First-principles data

LiRbTe (P6$_{3}$/mmc, No. 194)
functional: DFT-PBE
calculated E$_{g}$^dir: 2.05 eV

Fe$_{8}$V$_{2}$Nb$_{2}$Y (P6/mmm, No. 191)
functional: DFT-r2SCAN
theoretical density: 7.39 g/cm³
cohesive energy (E$_{coh}$): 4.92 eV/atom
electronic density of states at the Fermi level N(E$_{F}$): 0.766 per eV per atom